compound & space group & method & electron band mass [m_0] \\
\hline
InAlTeO6 & R3 & DFT (r2SCAN) & 0.36 \\